DFT results

r2SCAN predicts that the (100) surface of Pd5Ag2 (C2/c) (12.3 Å film) has a surface energy per unit area of 1.8 J m⁻².

r2SCAN predicts that the (110) surface plane of CoFe<sub>2</sub> (I4/mmm) (9.9 Å slab) has a surface energy per unit area of 2.7 J m⁻².